vdW-DF2 run on NH₃/Rh(111), clean surface, non-dissociative adsorption, θ = 1.01 nm⁻² finished: shortest N-Rh bond length between adsorbate and surface = 2.23 angstrom